Crystal	Symmetry	Method	44 component of the elastic stiffness tensor in Voigt notation [GPa]	55 component of the elastic stiffness tensor in Voigt notation [GPa]	66 component of the elastic stiffness tensor in Voigt notation [GPa]	14 component of the elastic stiffness tensor in Voigt notation [GPa]	15 component of the elastic stiffness tensor in Voigt notation [GPa]	16 component of the elastic stiffness tensor in Voigt notation [GPa]
RbSbSe₂	P-1	r2SCAN+rVV10	7.6	9.6	9.7	-0.1	1.7	2.3